Calculated properties

r2SCAN predicts that CaLaCuSn [F-43m] has a D(E_F) of 0.30 per eV per atom.

r2SCAN predicts that MnPdAu2 [P4/mmm] has a D(E_F) of 0.21 per eV per atom.

r2SCAN predicts that SrRhIrB2 [I-4m2] has a D(E_F) of 0.098 per eV per atom.

r2SCAN gives CaMg2Al9 [R-3m] a D(E_F) of 0.42 per eV per atom.

r2SCAN predicts that Sc4In2O [I4/mmm] has a D(E_F) of 0.19 per eV per atom.

r2SCAN predicts that LaPd6In6 [Immm] has a D(E_F) of 0.59 per eV per atom.

r2SCAN predicts that LaHfGe [I4/mmm] has a D(E_F) of 0.52 per eV per atom.

r2SCAN gives Sc2FeRhGa4 [Amm2] a D(E_F) of 0.40 per eV per atom.

r2SCAN gives Sr4Ru3O12 [Pmn2_1] a D(E_F) of 0.28 per eV per atom.

r2SCAN gives Mn2Co2Ir2GaAl [P-4m2] a D(E_F) of 0.29 per eV per atom.

r2SCAN gives CaYGa4 [I-4m2] a D(E_F) of 0.47 per eV per atom.

r2SCAN gives LaMgAu4Sn2 [R-3m] a D(E_F) of 0.32 per eV per atom.

r2SCAN gives FeNi3Pt [P-1] a D(E_F) of 0.83 per eV per atom.

r2SCAN predicts that Ca3Al2Ge4 [C2/m] has a D(E_F) of 0.36 per eV per atom.

r2SCAN gives Y2Co2Te [P6_3/mmc] a D(E_F) of 0.36 per eV per atom.

r2SCAN gives Ni15PtAl4 [P4/mmm] a D(E_F) of 0.76 per eV per atom.

r2SCAN predicts that TiPt2Zn2 [C2/m] has a D(E_F) of 0.46 per eV per atom.

r2SCAN+rVV10 gives SrRuSb2 [P4/nmm] a D(E_F) of 0.39 per eV per atom.

r2SCAN gives BaMg2Sn2 [I4/mmm] a D(E_F) of 0.21 per eV per atom.

r2SCAN predicts that La3Y2Sc [Cmmm] has a D(E_F) of 1.30 per eV per atom.

r2SCAN predicts that Na3U2TiS6 [C2/m] has a D(E_F) of 0.26 per eV per atom.

r2SCAN predicts that Y11Ag4In9 [Cmmm] has a D(E_F) of 0.59 per eV per atom.

r2SCAN predicts that Y2CuAg [Fm-3m] has a D(E_F) of 0.56 per eV per atom.

r2SCAN predicts that ZrTi4N [C2/c] has a D(E_F) of 0.60 per eV per atom.

r2SCAN gives Pd5CdSe [P4/mmm] a D(E_F) of 0.34 per eV per atom.

r2SCAN gives BaMgAu2Al [I-4m2] a D(E_F) of 0.47 per eV per atom.

r2SCAN predicts that Ag2Ga2Al3 [P-1] has a D(E_F) of 0.32 per eV per atom.

r2SCAN predicts that VCrGaN [P-3m1] has a D(E_F) of 0.59 per eV per atom.

r2SCAN gives Ni4Sb3Se5 [R3] a D(E_F) of 0.51 per eV per atom.

r2SCAN gives Mg3AgAu12 [P4/mmm] a D(E_F) of 0.28 per eV per atom.

r2SCAN predicts that Ca16Mg12Pd [Cm] has a D(E_F) of 0.74 per eV per atom.

r2SCAN gives Sc7Ir2Se2 [Imm2] a D(E_F) of 0.51 per eV per atom.